[r2SCAN meta-GGA] Zr2RhNiCu2Al2 in P-4m2: calculated band gap = 0.00 eV
[HSEsol] AuAg2Zn in I-4m2, on the lattice of AuCu2Zn: calculated band gap = 0.00 eV
[LDA+SOC] Al3PSb2 in P3m1, at 4.5 GPa: calculated band gap = 0.15 eV
[GGA-PBEsol] titanium vanadium aluminum nitride (Ti3VAl2N2) in P3m1: calculated band gap = 0.00 eV
[WC] copper nickel phosphide (CuNiP) in P4/nmm: calculated band gap = 0.00 eV
[r2SCAN meta-GGA] Y2TiNbSi2 in P-4m2: calculated band gap = 0.00 eV
[HSE06 hybrid DFT] RbTlPdF3Br in Pm: calculated band gap = 2.93 eV
[WC] Ti3W2Al intermetallic in P4/mmm: calculated band gap = 0.00 eV